First-principles data

α-cristobalite SiO<sub>2</sub>(101) surface with 4.9 single silanol groups/nm², reaction Sn-O-H* + SiCl4 → Sn-O-SiCl3* + HCl (next cycle's ligand exchange; following O-H* + SnCl4 → O-SnCl3* + HCl and then O-SnCl3* + H2O → O-SnCl2(OH)* + HCl and then O-SnCl2(OH)* + H2O → O-SnCl(OH)2* + HCl and then O-SnCl(OH)2* + H2O → O-Sn(OH)3* + HCl; the grafted Sn is bonded to one O and one OH of the surface), 1.63 nm² surface cell; HSE06-D3(BJ)//r²SCAN+rVV10 (remark: the starting surface has a lower form); vacuum-aligned lowest empty level of the slab after reaction and purge of any gaseous product -2.97 eV
β-phase Si<sub>3</sub>N<sub>4</sub>(0001) at coverages of 6.0 NH<sub>2</sub> nm⁻² and 6.0 NH nm⁻², reaction N-Zr(NMe2)3* + NH3 + NH3 → N-Zr(NH2)(NMe2)2* + HNMe2 + NH3 (co-reactant's ligand exchange; following N-H* + Zr(NMe2)4 → N-Zr(NMe2)3* + HNMe2; the grafted Zr is bonded to one NH and one NH2 of the surface), 1.50 nm² surface cell; HSE06-D3(BJ)//r²SCAN+rVV10; vacuum-aligned lowest empty level of the slab after reaction and purge of any gaseous product -0.84 eV